DFT results

crystal  symmetry  system  theory  result
LaCaAsSe  No. 160  (11-20) facet, 8.6 Å slab  HSE06  surface energy σ 0.9 J m-2
monoclinic WP₂  -  (010) facet, 6.3 Å slab  optB88-vdW  work function φ 5.1 eV
TaHf₂S₄Se₂  No. 164  -  r2SCAN+D3(BJ)  lattice constant a 3.581 Å; lattice constant c 18.01 Å
InScTe₃  No. 36  sheet, layer count 2  LDA  electron band mass 0.29 m_0